Calculated properties

unsupported 6-cation-layer HfO$_2$ (111) slab cleaved from the monoclinic P21/c phase, no adsorbates, 1 Al substituting for Hf and 1 H_i per 49 Å² supercell, dopants in the outermost cation plane by PBEsol on r²SCAN+rVV10 geometries (remark: not checked against measurements) → solution energy (taking up corundum and H2O and giving off monoclinic HfO2) 0.002 eV per Al, change on doping in the vacuum-level step (face near the dopants minus far face) -0.53 eV
a free-standing (101) film of 6 cation layers cut from tetragonal (P42/nmc) ZrO2, indexed on a 3.6 × 3.6 × 5.2 Å cell, bare, doped with 1 Al for Zr and 1 F for O per 45 Å² cell, dopants in the middle layers by one-shot HSE06 on r²SCAN+rVV10 orbitals and geometries (remark: not checked against measurements) → solution energy (taking up corundum and HF and giving off monoclinic ZrO2 and H2O) 0.227 eV per Al
a free-standing (110) film of 6 cation layers cut from rutile (P42/mnm) TiO2, 2×1 cell, bare, doped with 1 Al for Ti and 1 interstitial H per 38 Å² cell, dopants in the middle layers by PBEsol on r²SCAN+rVV10 geometries (remark: not checked against measurements) → solution energy (taking up corundum and H2O and giving off rutile TiO2) 0.044 eV per Al, magnitude of the change on doping in the vacuum-level step 0.20 eV